Computed values

* GeH2(ads) on clean Cu(111), non-dissociative adsorption, θ = 1.14 nm⁻²: r²SCAN+rVV10 (remark: at best metastable, as a reacted form is lower in r2SCAN+rVV10) adsorbate charge state from Bader charge analysis (net charge, electron gain negative) -0.14 e, work function change upon adsorption -0.07 eV
* aluminum [Fm-3m], (111) cleavage with P replacing Al atoms at the fracture plane, Γ_P = 3.63 nm⁻² (1 per 4 primitive 2D cells), cell charge q = 0, cleaved between atomic planes spaced by 2.30 Å: PBEsol on rescaled r²SCAN geometries (remark: not checked against measurements) change in the work of rigid separation from the pure host value, per phosphorus atom -0.21 eV, rigid-block cohesive strength estimated at the separation of maximum traction in r2SCAN 11.4 GPa, relative change in cohesive strength vs. the pure crystal (estimated at the r2SCAN peak-stress separation) -6.1 %
* hydrogen interstitial defect in a-Sn-Zn-O, Sn/Zn = 1/2, total charge -1, r(H–Zn)₁ = 1.62 Å, r(H–Zn)₂ = 1.67 Å, r(H···O) = 2.54 Å to the nearest O: r2SCAN (remark: a learned potential made the glass; this method's wavenumbers just missed their lab check) highest harmonic wavenumber of H 1726 1/cm, Bader atomic charge of H -0.42 e
* the gas-phase ion-pair formation e⁻ + GaMe3(OMe2) → GaMe3⁻ + Me2O⁺ + e⁻: ωB97M-V//ωB97X-D3(BJ) (remark: not checked against measurements) thermodynamic energy threshold E_thr at 0 K 10.46 eV
* non-crystalline SiO2, one CH4 molecule, passing through a ring of 7 Si and 7 O at one periodic cell's bottleneck, centred 2.26 Å from the nearest atom of the undisturbed structure, closest contact 2.13 Å between H of the gas and O of the glass: r²SCAN+rVV10 (remark: a learned potential made the glass) jump distance 4.0 angstrom, largest shift in position of a glass atom from before to after the hop 0.2 angstrom, migration energy Em for that individual jump from its shallower side, computed with coarser settings 1.03 eV, diffusion barrier of that individual hop from its more stable site, with coarser settings 1.68 eV
* gaseous MoCl(NCMe)2, name: bis(acetonitrile)chloromolybdenum: binary-encounter-Bethe (BEB) theory on Hartree-Fock orbitals with an ωB97M-V threshold (remark: not checked against measurements; Hartree-Fock's electronic state may differ from DFT's) Maxwellian-averaged ionization rate coefficient at an electron temperature of 2 eV 1.7e-15 m³/s, Maxwellian-averaged ionization rate coefficient at an electron temperature of 3 eV 8.7e-15 m³/s, Maxwellian-averaged ionization rate coefficient at an electron temperature of 5 eV 4.1e-14 m³/s, Maxwellian-averaged ionization rate coefficient at an electron temperature of 10 eV 1.7e-13 m³/s
* reaction Rh(C2H4)2(Cp)* → Rh(cyclo[CCHCHCHCH])(C2H4)2* + H* on Rh(111) precovered with 5.1 H per nm², 1.57 nm² surface supercell: r²SCAN+rVV10//rev-vdW-DF2 (remark: the same calculation in rev-vdW-DF2 missed its lab check on clean surfaces' barriers; the slab's lower magnetic state isn't used) activation energy from the adsorbed reactant 0.62 eV, ΔEa,app (covered − clean), with gas-phase reference states 0.04 eV
* reaction NH2OH + Si(OH)(SiH3)3 → Si(OH)(ONH2)(SiH3)2 + SiH4 in aqueous solution, solutes in molecular (undissociated) form, 1 M in pure water, implicit solvation only: PBE0-D3(BJ)/SMD//B3LYP-D4 (remark: checked against only a few measurements) ΔG at 25 °C -67.5 kJ/mol
* clean (111) facet of Ir, H2 adsorbed, 1.02 nm² surface unit cell: r²SCAN+rVV10 adsorption-induced dipole moment per cell, positive if its positive end points away from the surface 0.03 e Å, adsorption-induced change in work function, ΔW -0.05 eV, ΔZPE for adsorption 0.02 eV, ΔS_ads (harmonic, 250 °C, 1 bar) -38 J/(mol K)
* interstitial H in amorphous In-Ga-Zn oxide (In:Ga:Zn = 1:4:1), mean over sites: HSE06 (relaxed in HSE06) + transition-state theory with r²SCAN prefactors (remark: a learned potential made the glass; not checked against measurements; in r2SCAN it would probably ionise first at some sites; a larger cell would probably lower r2SCAN's barrier at some sites) log10 of the hop rate (s⁻¹) for the lowest-barrier jump of metal-bound H to form a hydroxyl, charge state -1, 100 °C -2.0, log10 of the hop rate (s⁻¹) for the lowest-barrier jump of metal-bound H to form a hydroxyl, charge state -1, 250 °C 2.4, log10 of the hop rate (s⁻¹) for the lowest-barrier jump of metal-bound H to form a hydroxyl, charge state -1, 400 °C 4.9
* fluorinated m-ZrO2(-111) with 18.0 F/nm², reaction Zr* + 4 F* + 4 HCOOH(g) → Zr vacancy + Zr(HCOO)4(g) + 4 HF(g) at a top Zr atom (originally bonded to already come out onto the surface, 6.4 Å from its site, and has 6 F), on a reconstructed surface, cell area 1.33 nm²: r²SCAN+rVV10 (remark: this method missed its lab check on which materials etch; the surface has many rebuilt forms, and lower ones may exist; the surface is metastable, as it has a lower form) overall ΔE per removed atom 3.26 eV
* bare RuAl(110), Si atom (in C4H12N2Si; bonded to 2 N, and to 2 Ru and Al of the surface) of reacted SiH2(NMe2)2 (split into C4H12N2Si (on Al and Ru) and 2 × H (on Ru)), coverage 1.00 per nm²: PBEsol ΔSCF on r²SCAN+rVV10 geometries (remark: not checked against measurements; other products may be lower) core-level Si 2p3/2 binding-energy shift (relative to Si bonded to 2 H and 2 N in gaseous SiH2(NMe2)2, after adding the adsorbate-free surface's work function) -1.43 eV
* a-InGaZnO4 cooled at a rate of 3 × 10¹² K/s, Ga atom (bonded to 4 O at 1.80 to 1.89 Å), defect-free, melt-quenched sample 1: r2SCAN (remark: such values missed their lab check; a learned potential made the glass) NQCC C_Q for Ga-71 -26.0 MHz, quadrupolar asymmetry parameter ηQ 0.56
* the gas-phase reaction Si(CH3)3(NHSi(CH3)3) + SiH3NHSiH3 → Si(CH3)3(N(SiH3)2) + Si(CH3)3(NH2), second reactant: a molecular model of an imide bridge; surface modeled: silicon nitride: transition-state theory with Eckart tunneling on r²SCAN-D4//ωB97X-D3(BJ) (remark: not checked against measurements) log10 k at 100 °C (high-pressure limit, k in cm³ molecule⁻¹ s⁻¹) -36.5, log10 k at 200 °C (high-pressure limit, k in cm³ molecule⁻¹ s⁻¹) -32.4, log10 k at 300 °C (high-pressure limit, k in cm³ molecule⁻¹ s⁻¹) -29.8, log10 k at 400 °C (high-pressure limit, k in cm³ molecule⁻¹ s⁻¹) -27.9
* bixbyite In2O3 [Ia-3], N on O's site next to Si on In's site, charge +3, C1 symmetry, local vibrational mode: the 5th highest of 6, mostly of atoms other than the defect's N and Si, in a phonon gap: r2SCAN mode kinetic energy fraction on O at 1.83 Å from the defect Si atom (higher value of 2 such neighbors) 0.18, kinetic energy distribution (KED) fraction for the Si atom in the defect 0.10, fractional contribution to the kinetic energy of the mode from one oxygen atom located 1.73 Å from the defect silicon 0.09, mode kinetic energy fraction on O at 1.83 Å from the defect Si atom (lower value of 2 such neighbors) 0.04
* HfO2:Si (Pca2₁, Si on 6.25% of cation sites), lattice-matched to the polar phase's (111) plane under -2% biaxial strain, own minimum-energy orientation, cation disorder from a single Hf30Si2O64 SQS: LDA (remark: not checked against measurements) ΔE relative to the polar Pca2_1 film -0.6 meV per formula unit